* 2H-MoSe$_{2}$, Fe substitutional on Mo (FeMo): HSE06 minimum Fe–Se interatomic distance in charge state 0 2.45 Å, off-centre displacement of the Fe atom at charge 0 0.07 Å, minimum Fe–Se interatomic distance in charge state -1 2.42 Å, off-centre displacement of the Fe atom at charge -1 0.09 Å, minimum Fe–Se interatomic distance in charge state -2 2.50 Å, off-centre displacement of the Fe atom at charge -2 0.01 Å